monoclinic hafnium dioxide, nearest-neighbor Nb_Hf–N_O pair | r²SCAN (remark: N_O–Nb_Hf(+6) may not be converged) | transition level (6+/5+) above Ev -0.31 eV
rhombohedral Ba₂SrTeO₆ in R3̄, Va_Sr | HSE | transition level (1+/2-) above Ev 1.24 eV | transition level (1+/2-) below Ec 4.04 eV
gamma-Si3N4 in Fd-3m, Cr on Si's site, site 8a at 0.12 0.12 0.12 | r²SCAN with HSE06 band edges | double acceptor level (1-/2-) above Ev 4.44 eV | double acceptor level (1-/2-) below Ec 0.31 eV
orthorhombic YBO₂Se in Cmc2₁, Er_Y | r²SCAN with HSE06 band edges (remark: 4f levels left out) | donor level (1+/0) above Ev 0.06 eV | donor level (1+/0) below Ec 3.22 eV
double perovskite lanthanum magnesium titanate, Zr_La | DD-RSH-CAM (remark: further charges may be stable) | donor level (1+/0) above Ev 4.28 eV | donor level (1+/0) below Ec 1.96 eV
Al2GeSe in I-42d, interstitial H | r²SCAN with HSE06 band edges (remark: further charges may be stable) | transition level (1+/1-) above Ev 0.99 eV | transition level (1+/1-) below Ec 0.82 eV
monoclinic silver tetrachloroaurate in C2/c, Ag_Au | DD-RSH-CAM (remark: further charges may be stable) | acceptor level (0/1-) above Ev 1.76 eV | acceptor level (0/1-) below Ec 1.14 eV
wurtzite aluminium nitride, nearest-neighbor C_N–C_N pair | HSE (remark: C_N–C_N(+3) may not be converged) | triple donor level (3+/2+) above Ev 1.04 eV | triple donor level (3+/2+) below Ec 4.56 eV
SrSnTeO6 in P312, Te vacancy | DD-RSH-CAM | double acceptor level (1-/2-) above Ev 4.51 eV | double acceptor level (1-/2-) below Ec 2.13 eV | triple acceptor level (2-/3-) above Ev 5.16 eV | triple acceptor level (2-/3-) below Ec 1.48 eV | transition level (3-/6-) above Ev 6.43 eV | transition level (3-/6-) below Ec 0.21 eV
monoclinic tungstic oxide in P2₁/c, Y_W | HSE | double donor level (2+/1+) above Ev 0.74 eV | double donor level (2+/1+) below Ec 2.32 eV | donor level (1+/0) above Ev 0.88 eV | donor level (1+/0) below Ec 2.19 eV
4H-carborundum in P6₃mc, nearest-neighbor Va_Si–Ti_Si pair | HSE (remark: Ti_Si–v_Si can rearrange into a lower defect) | triple acceptor level (2-/3-) above Ev 2.61 eV | triple acceptor level (2-/3-) below Ec 0.53 eV
C in Fd-3m, S on C's site next to interstitial C | r²SCAN (remark: the host may rearrange around S_C–C_i(0); the host may rearrange around S_C–C_i(-1)) | acceptor level (0/1-) above Ev 3.85 eV